DFT results

At the SevenNet-0 (machine-learned potential) level, BaTa₂Sb₂O₁₁ (#8) shows a frequency of the lowest Γ-point optical mode (negative values denote imaginary frequencies) of -50.48 1/cm.
According to r2SCAN+D3(BJ), Bi₂SbGaS₆ (#160) (at 3 GPa) has a mean atomic volume of 22.2 Å³/atom.